| Crystal | System | Method | Remark | Intrinsic-atomic-orbital (IAO) charge of N (ground state) [e] |
|---|---|---|---|---|
| crystalline Si(001) with a nitrided SiO$_2$ overlayer | added N atom (bonded to 1 H at 1.02 Å and 2 Si at 1.71 to 1.73 Å; 0.8 Å into the Si from the interface) at a regular Si-Si bond with added NH (charge 0; 0.8 Å into the Si from the interface) in a stack | hybrid DFT (HSE06) | one small model of the interface | -1.03 |